Calculated properties

DD-PBE0 on HSE06 geometries run on silicon, vacancy-Li pair (V_Si–Li_i), charge +1, spin 1, about Cs symmetry, nucleus: Si with 4 Si at 2.36 to 2.38 Å, 6.86 Å from the atom with the most spin (remark: the isotropic part lacks core polarization) finished: isotropic ²⁹Si hyperfine parameter A_iso = -8.82 MHz, anisotropic ²⁹Si hyperfine constant b (A∥ = a + 2b) = -2.32 MHz